Computed values

AlN(10-10) with NH2 and H coadsorbed one per site on all first-layer Al and N atoms respectively, band of the N-H stretch of hydrogen-bonded NH bonded to three Al (one mode per cell) at the reacting site after the step N-H* + Hf(NEtMe)4 → N-Hf(NEtMe)3* + HNEtMe, lateral cell size 0.9 nm²; r²SCAN+rVV10 (remark: noisy force constants; the product may have lower forms); bond-projected interatomic force constant in Cartesian coordinates: 34.1 eV/Å²